| formula | space group | system | theory | computed band gap [eV] |
|---|---|---|---|---|
| (110) Nb4VC5 surface | C2/m, no. 12 | 11.8 Å thick layer | HSEsol | 0.0 |
| (110) Sc5FeZn4 surface | P4/mmm, no. 123 | 9.1 Å thick layer | HSE12 | 0.0 |
| (11-20) CoPt2Ni3 surface | P3m1, no. 156 | 6.6 Å thick layer | HSE06 | 0.0 |
| (110) Y2RuCo surface | Fm-3m, no. 225 | 14.1 Å thick layer | HSE12s | 0.0 |
| Pd4Au3Al | I4/mmm | - | HSE06 | 0.0 |
| ordered Sn0.5Ge0.5SSe | Cm, no. 8 | two-dimensional structure, 4 monolayers | HSE06+D3 | 0.5 |
| Be2H3BO5 | P1 | - | GW (G0W0 from r2SCAN) | 8.6 |
| (110) RuPt8 surface | I4/mmm, no. 139 | 17.6 Å thick layer | r2SCAN+SOC | 0.0 |
| Pb3SnSe4 | I4/mmm | (100) surface, 12.1 Å film | r2SCAN+rVV10 | 1.0 |
| LuBiO4 | C2/c | (010) surface, 10.9 Å film | PBEsol | 0.8 |
| SbSeCl | P2_1/m, no. 11 | - | GW (G0W0 from PBE) | 1.3 |
| TaWCN | P-6m2 | (11-20) surface, 4.4 Å film | r2SCAN+SOC | 0.0 |
| (110) BaMgGe surface | P2_13, no. 198 | 5.1 Å thick layer | HSE12s | 0.7 |
| (001) CaIr4Si2 surface | P4_2/mnm, no. 136 | 3.8 Å thick layer | HSE06 | 0.0 |
| LaSiO3F | P-62m, no. 189 | - | HSE06 | 5.3 |
| LaIr2GeSi | I4mm | (100) surface, 16.5 Å film | vdW-DF3-opt2 | 0.0 |
| Ru2CuO6 | P42/mnm | (100) surface, 6.7 Å film | HSE06 | 0.0 |
| Ni3Sn2Sb2 | Cm | (010) surface, 6.0 Å film | HSE06 | 0.0 |
| (11-20) Hf2CSb surface | P6_3/mmc, no. 194 | 8.4 Å thick layer | HSE06 | 0.0 |
| HfLi4Hg | C2/m, no. 12 | - | vdW-DF-cx | 0.0 |
| (100) ordered InP0.2As0.4Sb0.4 surface | I-4m2, no. 119 | 6.6 Å thick layer | LDA | 0.2 |
| (010) ordered Sc0.6In0.2Ga0.2N surface | Imm2, no. 44 | 4.5 Å thick layer | HISS | 2.8 |
| (110) Cr8Ru surface | I4/mmm, no. 139 | 12.1 Å thick layer | HSE06 | 0.0 |
| Co6NiPd | Pmm2 | - | r2SCAN | 0.0 |